DFT results

We ran rev-vdW-DF2 on InMe3 adsorbed on bare NiAl(110) (coverage 1.08 per nm², reacted: split into InC2H6 (on Al and Ni) and CH3 (on Al and Ni), 1 In-C bond opened) and found that its shortest bond from adsorbate In to surface Ni is 2.74 Å.